Simulation summary

compound; space group; case; theory; remark; result
V_O–Se complex near the a-Al2O3/a-InGaZnO4 interface; -; 0.2 Å from interface 1 on the amorphous InGaZnO4 side; DFT-HSE06; "one site in one model; the passivant doesn't stay bonded at the defect; its depth differs with its charge"; "net magnetic moment (spin only) in charge state +4 0.00 μB; d(Se–O), shortest bond of the Se atom, q = +4 1.789 angstrom; IAO charge of the Se atom, charge state +4 0.84 e"
Mo; Im-3m; Pd on Mo's site at the 1/2⟨111⟩ 71° mixed dislocation, Burgers vector 1/2⟨111⟩, line along ⟨111⟩, glide plane (110), one defect per 8.1 Å of line; r2SCAN on PBEsol geometries; this method missed its lab check in other metals; defect–dislocation interaction energy, with attraction counted as positive 0.88 eV
amorphous In-Zn oxide (In:Zn = 1:2); -; "Zn atom (bonded to 4 O; 3.90 Å from the defect) at interstitial H (charge +1; as a hydroxyl; nearest metals Zn at 2.4 Å, Zn at 2.5 Å, Zn at 2.6 Å, In at 2.7 Å and Zn at 3.0 Å)"; HSE06 on r2SCAN geometries; "such values missed their lab check; a learned potential made the glass"; QCC C_Q for Zn-67 16.5 MHz
reaction Ru(cymene)(tmm)* → Ru(tmm)* + cymene* on Ru(0001) precovered with 7.5 O per nm²; -; 1.59 nm² cell, cymene: p-cymene, tmm: trimethylenemethane; harmonic transition-state theory on r2SCAN+rVV10//rev-vdW-DF2; "the same calculation in rev-vdW-DF2 missed its lab check on clean surfaces' barriers; the path may rise further; only an estimate, as no saddle converged; may be too fast, as any rise to the separated fragments isn't counted"; "log10 k_fwd (s⁻¹) at 200 °C -3.8; log10 k_fwd (s⁻¹) at 300 °C -1.0; log10 k_fwd (s⁻¹) at 400 °C 1.0"
amorphous Ga-Zn oxide (Ga:Zn = 1:5); -; "Ga atom (bonded to 4 O; 3.68 Å from the defect) at interstitial H (charge +1; as a hydroxyl; nearest metals Zn at 2.4 Å, Zn at 2.6 Å, Zn at 3.1 Å, Ga at 3.1 Å and Zn at 3.1 Å)"; DFT-r2SCAN; "such values missed their lab check; a learned potential made the glass"; "gallium-71 quadrupolar coupling C_Q -12.7 MHz; quadrupole asymmetry parameter η 0.77"
amorphous InGaZnO4 slab bearing 6.9 OH per square nanometer of surface; -; band of the bend of OH bonded to Ga (one mode per cell) at the reacting site before the step O-H* + SiH3(NiPr2) → O-SiH3* + HNiPr2, in-plane cell area of 1.2 nm²; DFT-PBEsol; "not checked against measurements; one small patch, and a learned potential made the glass; rough, from few k-points"; absolute IR intensity A per cell (E ∥ surface, both directions summed) 94 km/mol
polar o-phase of ZrO2 (Pca2₁); -; epitaxially strained to the (011) plane of the polar phase at +1% biaxial strain, in its own lowest-energy orientation; DFT (LDA); not checked against measurements; energy referenced to the polar Pca21 film 0.0 meV per formula unit
bare bixbyite In2O3(111) slab; -; "etch step *InF2 + HF(g) → *InF2-F + H (on 1 O), where F is shared with In and In (HF splitting its H-F bond; once the site has reacted with 2 HF), simulation cell of 1.78 nm²"; transition-state theory on rev-vdW-DF2//r2SCAN+rVV10; "not checked against measurements; a lower path may exist"; "log10 of the reaction rate per free site in s⁻¹ from the gas phase at 1 Torr and 600 °C -0.4; decadic logarithm of the barrier-crossing rate constant in s⁻¹ from the adsorbed state at 25 °C -13.5; decadic logarithm of the barrier-crossing rate constant in s⁻¹ from the adsorbed state at 250 °C -2.4; decadic logarithm of the barrier-crossing rate constant in s⁻¹ from the adsorbed state at 600 °C 3.5"